{"formula": "(101) Hg2Sr surface", "sg": "Imma", "case": "outermost layer Sr, subsurface 2 Hg", "xc": "DFT-r2SCAN", "tensile surface stress averaged over directions [N/m]": 0.3}
{"formula": "Sc5Ge3", "sg": "P63/mcm", "case": "(10-11) surface, ending in half a plane of Sc over Ge, Sc, ScGe, Sc, Ge and 2 Sc", "xc": "DFT-r2SCAN", "tensile surface stress averaged over directions [N/m]": 0.9}